{"formula": "YZn", "sg": "Pm-3m", "case": "on the lattice of LaZn", "xc": "DFT-PBE", "nearest-neighbor distance averaged over all atoms [Å]": 3.259, "mean bond length between the Y site and its 8 nearest neighbours [Å]": 3.259}
{"formula": "GaSb", "sg": "F-43m, No. 216", "case": "in the unit cell of InSb", "xc": "DFT-PBEsol", "nearest-neighbor distance averaged over all atoms [Å]": 2.813, "mean bond length between the Ga site and its 4 nearest neighbours [Å]": 2.813}
{"formula": "InTe", "sg": "P6_3/mmc, No. 194", "case": "under biaxial strain of -3.6% in the (0001) plane, other dimensions fixed", "xc": "PBE+D3(BJ)", "nearest-neighbor distance averaged over all atoms [Å]": 2.790, "minimum distance from Te to its nearest neighbors [Å]": 2.821, "longest center-to-vertex distance in the Te coordination polyhedron [Å]": 2.821}
{"formula": "MnPtCoPd", "sg": "P4mm, No. 99", "case": "in the unit cell of MnFeCoPd", "xc": "DFT-PBEsol", "nearest-neighbor distance averaged over all atoms [Å]": 2.500, "mean bond length between the Pt site and its 8 nearest neighbours [Å]": 2.532}
{"formula": "CoNi4Si10", "sg": "I4/m, No. 87", "case": "strained +1.5% in shear between [001] and [100]", "xc": "DFT-r2SCAN", "nearest-neighbor distance averaged over all atoms [Å]": 2.303, "minimum distance from Si to its nearest neighbors [Å]": 2.296, "longest center-to-vertex distance in the Si coordination polyhedron [Å]": 2.333}
{"formula": "GaSbSeTe2", "case": "sheet", "xc": "DFT-PBE", "nearest-neighbor distance averaged over all atoms [Å]": 2.613, "geometric thickness (center to center of the outermost atoms) [Å]": 8.719, "lattice parameter along the a axis [Å]": 4.228, "cell length b [Å]": 6.759, "mean bond length between the Ga site and its 6 nearest neighbours [Å]": 3.007}
{"formula": "Al2B2N3As", "sg": "Pmm2, No. 25", "case": "in the unit cell of Al2B2N3P", "xc": "rev-vdW-DF2", "nearest-neighbor distance averaged over all atoms [Å]": 1.597, "mean bond length between the As site and its 2 nearest neighbours [Å]": 1.836}
{"formula": "Cu2WS4", "case": "isolated sheet, uniaxial ΔL/L0 = +4% along the in-plane direction orthogonal to a shortest lattice vector", "xc": "DFT-PBEsol", "nearest-neighbor distance averaged over all atoms [Å]": 2.258, "geometric thickness (center to center of the outermost atoms) [Å]": 2.547, "minimum distance from Cu to its nearest neighbors [Å]": 2.308, "longest center-to-vertex distance in the Cu coordination polyhedron [Å]": 2.331, "in-plane strain perpendicular to the loading direction [%]": -0.375}
{"formula": "SnSeTe", "case": "sheet", "xc": "DFT-r2SCAN", "nearest-neighbor distance averaged over all atoms [Å]": 2.816, "geometric thickness (center to center of the outermost atoms) [Å]": 3.322, "lattice parameter along the a axis [Å]": 3.985, "mean bond length between the Sn site and its 6 nearest neighbours [Å]": 2.839}
{"formula": "In2Ga2Se3Te", "sg": "P3m1, No. 156", "case": "strained +2.25% in shear between [1-100] and [0001]", "xc": "r²SCAN+D3(BJ)", "nearest-neighbor distance averaged over all atoms [Å]": 2.582, "minimum distance from Ga to its nearest neighbors [Å]": 2.438, "longest center-to-vertex distance in the Ga coordination polyhedron [Å]": 2.637}
{"formula": "PbCdSnTe4", "sg": "R3m, No. 160", "case": "-4.5% strain along [0001], no Poisson relaxation", "xc": "rev-vdW-DF2", "nearest-neighbor distance averaged over all atoms [Å]": 3.027, "minimum distance from Pb to its nearest neighbors [Å]": 3.163, "longest center-to-vertex distance in the Pb coordination polyhedron [Å]": 3.175}
{"formula": "HfTi2NiSi4", "sg": "Pm, No. 6", "case": "under biaxial strain of -3% in the (010) plane, other dimensions fixed", "xc": "DFT-PBEsol", "nearest-neighbor distance averaged over all atoms [Å]": 2.403, "minimum distance from Ti to its nearest neighbors [Å]": 2.468, "longest center-to-vertex distance in the Ti coordination polyhedron [Å]": 2.921}
{"formula": "ScAlO3", "sg": "R3c, No. 161", "case": "in the unit cell of GaAlO3", "xc": "DFT-PBEsol", "nearest-neighbor distance averaged over all atoms [Å]": 1.866, "mean bond length between the Sc site and its 6 nearest neighbours [Å]": 2.087}
{"formula": "PtSTe", "case": "isolated sheet", "xc": "DFT-PBEsol", "nearest-neighbor distance averaged over all atoms [Å]": 2.513, "mean bond length between the Pt site and its 6 nearest neighbours [Å]": 2.565}
{"formula": "1T-TaSe2", "case": "under biaxial strain of -3% in the (0001) plane, other dimensions fixed", "xc": "PBE+D3(BJ)", "nearest-neighbor distance averaged over all atoms [Å]": 2.577, "minimum distance from Ta to its nearest neighbors [Å]": 2.577, "longest center-to-vertex distance in the Ta coordination polyhedron [Å]": 2.577}
{"formula": "SrCaTiSnO6", "sg": "I-4, No. 82", "case": "under biaxial strain of -1.5% in the (100) plane, other dimensions fixed", "xc": "DFT-PBE", "nearest-neighbor distance averaged over all atoms [Å]": 2.071, "minimum distance from Sr to its nearest neighbors [Å]": 2.563, "longest center-to-vertex distance in the Sr coordination polyhedron [Å]": 3.068}